Computed values

Mn interstitial at the 90° Shockley partial dislocation in Si in Fd-3m (Burgers vector 1/6⟨112⟩, line along ⟨110⟩, glide plane (111), core structure: glide set, with the single-period reconstruction, one defect per 15.4 Å of line) was studied in HSE06 on r2SCAN geometries (remark: not checked against measurements), where its most stable charge state (at the core, Fermi level at mid-gap) equals 1 e, its most stable charge state (in the bulk, Fermi level at mid-gap) equals 1 e, its transition level above the bulk valence band (+1/-1, at the core) equals 0.87 eV, its transition level above the bulk valence band (+2/+1, in the bulk) equals 0.40 eV and its transition level above the bulk valence band (+1/0, in the bulk) equals 0.99 eV. an extra Ge atom in porous organosilicate glass (SiCOH) with two methyl groups to three Si (Fermi level at mid-gap) was studied in HSE06 on r2SCAN geometries (remark: not checked against measurements; the glass is a bond-switching model; no lower charge was tried), where its most stable charge state equals 0.00 e.